Computed values

ErSe₂Tl in R3̄m, (112̄0) surface plane, d_slab = 4.1 Å by HSE06 (remark: doubtful: it includes the strain energy of another functional's geometry) => surface formation energy 0.40 J/m2
4H-Ge in P63/mmc, Ir substituting for Ge (site 2 of 2), 1 in 32 by r2SCAN+D3(BJ)-ATM => calculated energy separation between the highest filled and lowest empty states 0.000 eV